First-principles data

| Formula | Space group | System | Functional | Remark | Result |
|---|---|---|---|---|---|
| Sr<sub>2</sub>MgSb<sub>2</sub> | Cmc2<sub>1</sub>, No. 36 | (1 0 0) facet, slab thickness = 9.5 Å | revTPSS | - | calculated min. direct gap 0.791 eV |
| CdGa<sub>2</sub>HfO<sub>6</sub> | P-3m1, No. 164 | (11-20) facet, slab thickness = 5.1 Å | HSE06 | - | calculated min. direct gap 3.675 eV |
| In2Ga4Te5Se | Cm | - | HISS | - | calculated min. direct gap 1.788 eV; orientationally averaged effective hole mass (harmonic average) 0.391 m₀ |
| TlGeSbBr<sub>6</sub> | P312, No. 149 | (11-20) facet, slab thickness = 3.6 Å | HSE06 | doubtful: the cells may differ in a second way, such as a distortion that only some of them made, so their differences needn't come from the stated change | calculated min. direct gap 3.045 eV |
| AgGaSTe | Cc | (010) surface, 8.4 Å film | HSE06 | - | calculated min. direct gap 2.328 eV |
| K<sub>2</sub>CdCl<sub>4</sub> | C2/m, No. 12 | (1 0 0) facet, slab thickness = 22.9 Å | r²SCAN | - | calculated min. direct gap 4.581 eV |
| ordered BaS<sub>0.25</sub>Se<sub>0.75</sub> | R-3m, No. 166 | (11-20) facet, slab thickness = 4.6 Å | LDA | - | calculated min. direct gap 3.020 eV |
| ordered Mg<sub>0.5</sub>Zn<sub>0.5</sub>Se | Pmn2<sub>1</sub>, No. 31 | (1 0 0) facet, slab thickness = 4.1 Å | HSEsol | - | calculated min. direct gap 3.726 eV |